Simulation summary

- amorphous SiO2 with 4.1 OH per nm², reaction O-H* + HfI4 → O-HfI3* + HI at a full inhibitor layer of (dimethylamino)trimethylsilane (bound by SiMe3(NMe2) + H* → SiC3H9* + C2H7N; 2.8 per nm²), 1.45 nm² cell: ωB97M-V//r²SCAN+rVV10 (remark: not checked against measurements; an unconfirmed saddle; one patch of a glass that a learned potential made; the slab has a lower form) E_TS − E(separated reactants) 1.30 eV, activation energy from the adsorbed state 1.86 eV, increase in TS energy caused by the inhibitor, relative to the uninhibited surface, each at its best site 2.13 eV